cubic gallium arsenide, As(Ga)-S(As), charge +1, C3v symmetry, local vibrational mode: the only one, 2-fold degenerate
functional: DFT-r2SCAN
KE(defect S)/KE(mode): 0.77
maximum kinetic energy distribution (KED) fraction among the 3 gallium atoms 2.35 Å from the defect's sulfur: 0.06
2nd largest fractional contribution to the mode kinetic energy among the 3 Ga neighbours 2.35 Å away from the S of the defect: 0.06
fraction of the mode's kinetic energy on a Ga atom 2.35 Å from the defect's S atom (3rd largest fraction among 3 such atoms): 0.05